DFT results

PBEsol run on SiWZr [Ima2] finished: compression modulus = 200 GPa